We ran LDA on antipolar orthorhombic (Pbca) ZrO2 co-doped with 6.25 cat.% Sc and 3.12 cat.% W (fully relaxed Zr29Sc2WO64 supercell, one special quasi-random structure) (remark: not checked against measurements) and found that its relative energy with respect to the ferroelectric Pca2_1 phase is -12.0 meV per formula unit.

When antipolar orthorhombic (Pbca) Hf0.5Zr0.5O2 with Se on 3.12% of the anion sites (fully relaxed Hf16Zr16O62Se2 supercell, one special quasi-random structure) is calculated with r²SCAN+rVV10 (remark: not checked against measurements), the relative energy with respect to the ferroelectric Pca2_1 phase is -19.1 meV per formula unit.

When Hf0.5Zr0.5O2 in the monoclinic P21/c phase, anion-doped with Se on 1.56% of anion sites (fully relaxed Hf16Zr16O63Se supercell, one special quasi-random structure) is calculated with LDA (remark: not checked against measurements), the relative energy with respect to the ferroelectric Pca2_1 phase is -50.5 meV per formula unit.

When Ca:HfO2, monoclinic P21/c, with Ca on 3.12% of cation sites, compensating V_O on 1.56% and uncompensated V_O on 3.12% of O sites (fully relaxed Hf31CaO61 supercell, one special quasi-random structure) is calculated with r2SCAN (remark: not checked against measurements; a structure wasn't relaxed in its final electronic state; sensitive to the k-mesh or electronic state), the relative energy with respect to the ferroelectric Pca2_1 phase is -45.1 meV per formula unit.